Simulation summary

[PBEsol on HSE06 geometries] wurtzite gallium(III) nitride in P63mc, no. 186, Cd incorporated on the Ga sublattice paired with Ca incorporated on the Ga sublattice (CdGa–CaGa), net charge -1, electron spin 1/2, roughly Cs local symmetry: total spin population on the Ca atoms = 0.03 electrons, total spin population on the Cd atoms = 0.03 electrons, total spin population on the Ga atoms = 0.00 electrons, total spin population on the N atoms = 0.94 electrons